Simulation summary

compound	space group	system	method	remark	result
monoclinic Mo4CoNi3Ge4	Pm, monoclinic	-	r2SCAN meta-GGA	-	volumetric mass density 9.410 g/cm³; average nearest-neighbour interatomic distance 2.411 Å; unit cell dimension a 6.144 Å; b lattice parameter 3.663 Å; cell length c 7.131 Å; angle β between the conventional lattice vectors a and c 90.93 degrees
rhombohedral SrMgAuAg	R3m, rhombohedral	La incorporated on the Sr sublattice, 1 in every 13 substituted	GGA-PBEsol	-	energy of substitution 0.00 eV
ZrMoSi	Pnma	(010) surface, 3.5 Å film	GGA-PBEsol	-	E_surf 2.55 J/m2
hexagonal Ti4GeC2P	P-6m2, hexagonal	-	HSE06 hybrid DFT	-	N(E) within ~0.4 eV of EF 0.301 states/eV per atom
CoNi5	Cmmm	-	optB88-vdW	-	N(E) within ~0.2 eV of EF 1.379 states/eV per atom; electron spin polarization in an energy window around EF -77.83 %; highest spin moment of any atom 1.645 Bohr magnetons
Sn2NiF6	P-3	sheet, 1 layer	rVV10	-	computed energy gap 1.79 eV
cubic MgZrPdZn	F-43m, cubic	(110) surface, 4.6 Å thin film	r2SCAN+SOC	-	E_surf 1.45 J/m2
rhombohedral MoRuCoSi3	R3m, rhombohedral	W incorporated on the Mo sublattice (4-fold site), 1 in every 6 substituted	optB88-vdW	doubtful: it includes the strain energy of another functional's geometry	energy of substitution 0.23 eV